Calculated properties

Q: What does PBE give for MoTiN (#160)?
A: The volumetric mass density is 7.100 g cm⁻³, the average nearest-neighbor distance is 2.089 Å, the lattice parameter along the a axis is 2.989 Å, the cell length c is 14.31 Å and the average distance from the N site to its 6 nearest neighbors is 2.096 Å.